r²SCAN+rVV10 gives In32GeP31 (No. 215) an atomic volume of 25.6 A^3/atom.
r²SCAN, from the Fermi surface predicts that fluorite-type CuAl2 (Fm-3m) has an average plasma frequency of 8.20 eV.
r²SCAN+rVV10 gives LiTi3Te6 (P-3m1) a bulk modulus of 34 GPa.
HSE predicts that ZnCd2Te2S (No. 36) has a computed energy band gap of 1.94 eV.
r²SCAN+rVV10 gives Ti4GeSi7 (P-1) a theoretical density of 4.45 g cm⁻³, a ΔE vs. competing phases of 16 meV atom⁻¹, a cohesive energy per atom of 5.34 eV per atom and an electronic density of states at the Fermi level N(E_F) of 0.23 per eV per atom.
r²SCAN+rVV10 gives Sr8P5F (No. 82) (remark: no self-trapped carrier was found) a self-trapping energy of the hole polaron of 0.00 eV.
LAK gives Bi2GeS4 (No. 166) a computed electronic band gap from the Lebeda–Aschebrock–Kümmel (LAK) meta-GGA of 1.12 eV.
r²SCAN gives La16Al13 intermetallic (No. 189) a theoretical density of 5.21 g cm⁻³, a ΔE vs. competing phases of 5 meV atom⁻¹, a cohesive energy per atom of 4.20 eV per atom and an electronic density of states at the Fermi level N(E_F) of 0.71 per eV per atom.